DFT results

We ran RPBE//rev-vdW-DF2 on the elementary step CH3CH2OH* → CH2CH2OH* + H* on Ru(0001) precovered with 1.9 cyclopentadienyl groups per nm² (cell cross-section 1.59 nm^2) (remark: not checked against measurements) and found that its ΔE_rxn (species adsorbed separately) is 0.15 eV. We ran rev-vdW-DF2 on the reaction MeCpH* → (MeCp)* + H* on Hf/N-terminated HfN(100) (MeCpH: 1-methylcyclopentadiene) (remark: not checked against measurements) and found that its ΔE_rxn (species adsorbed separately) is -0.62 eV. When the CH2CCH2–H bond-breaking step CH2CHCH2* → CH2CCH2* + H* on Si-terminated NiSi2(111) with 5.2 CH3 nm⁻² preadsorbed (cell cross-section 1.15 nm^2) is calculated with rev-vdW-DF2 (remark: not checked against measurements), the ΔE_rxn (species adsorbed separately) is 0.29 eV. We ran r2SCAN+rVV10//rev-vdW-DF2 on the reaction HCHO* → CH2* + O* on Ir(111) precovered with 1.9 hfac per nm² (1.61 nm² cell, hfac: hexafluoroacetylacetonate) (remark: not checked against measurements) and found that its ΔE_rxn (species adsorbed separately) is -0.09 eV. When the ligand transfer F* + SiCl4 → Cl* + SiFCl3, which hands Cl to a top Ga atom (originally bonded to 3 N and 3 F) on 3/4-ML F-covered GaN(0001) (ML = one F per top Ga) (1.40 nm^2 surface supercell) is calculated with HSE06-D3(BJ)//r2SCAN+rVV10 (remark: not checked against measurements; other bonds change too; the polar slab has an unscreened field), the energy of the separated products relative to the separated reactants is -0.82 eV, the energy change from the separated reactants to the products as adsorbed, desorption not included is -1.80 eV and the reaction energy of the product desorption step is 0.98 eV. We ran RPBE//rev-vdW-DF2 on the elementary step cyclo[CH2CH2CH2CHCH]* → cyclo[CH2CH2CHCHCH]* + H* on the Si/Ti-terminated Ti5Si3(0001) surface (remark: not checked against measurements; the program warned about an electronic state) and found that its ΔE_rxn (species adsorbed separately) is -0.54 eV. When the reaction Al(CH3CH(CH2)CH3)(dmap)* → Al(CH3CH(CH2)CH3)* + dmap* on Al/Cu-terminated θ-CuAl2(101) (dmap: 1-dimethylamino-2-propoxide) is calculated with optB88-vdW//rev-vdW-DF2 (remark: this method puts whole depositions too far uphill), the ΔE_rxn (species adsorbed separately) is 0.52 eV. We ran RPBE//rev-vdW-DF2 on CH3NCH2(a) → CH3NCH(a) + H(a) on the Pt(111) facet (remark: not checked against measurements) and found that its ΔE_rxn (species adsorbed separately) is -0.40 eV. When the reaction C2H5* + H* → C2H6(g) (recombinative desorption) at two neighbouring top atoms (In-C2H5 and In-H) on otherwise H-covered InN(0001) (H on three top atoms in four, 1.30 nm² cell) is calculated with HSE06-D3(BJ)//r2SCAN+rVV10 (remark: not checked against measurements; its electronic state is in doubt), the reaction energy ΔE_r to the isolated products is 0.72 eV, the ΔE(ads. products), pre-desorption reaction energy is 0.22 eV and the E_des (product) is 0.50 eV. We ran r2SCAN+rVV10//rev-vdW-DF2 on the SiHCl2–Cl bond-breaking step SiHCl3* → SiHCl2* + Cl* on Si-terminated NbSi2(10-12) with 3.9 N(CH3)2 nm⁻² preadsorbed (cell cross-section 1.53 nm^2) (remark: not checked against measurements; the surface itself rearranges; the layer rearranges into a higher form than its reference, and a lower one may exist) and found that its ΔE_rxn (species adsorbed separately) is -0.24 eV. We ran r2SCAN on r2SCAN+rVV10 geometries on the reaction Zr-O + H2S → Zr-SH + H-O of one molecule with one Zr-O bond in a-ZrO2 (one representative bond, d(Zr–O) = 2.13 Å, forming ∠Zr–O–Zr = 123° and 127°, attacked Zr bound to 7 O, leaving O to 3 Zr) (remark: the same calculation in r2SCAN+rVV10 missed its lab check on reaction energies; a learned potential made the glass; other bonds change too; the search is unsure in glasses with a metal; the molecule splits at another bond first; the attacked bond doesn't fully break) and found that its product-state energy with the free molecule plus empty glass as the zero of energy (negative = more stable) is 1.12 eV. When Mo(N(CH3)2)4(NH2)* → Mo(N(CH3)2)4* + NH2* over Mo/N-terminated β-Mo2N(001) is calculated with r2SCAN+rVV10//rev-vdW-DF2 (remark: this method puts whole depositions too far uphill; may include the slab's own magnetism), the ΔE_rxn (species adsorbed separately) is 0.20 eV.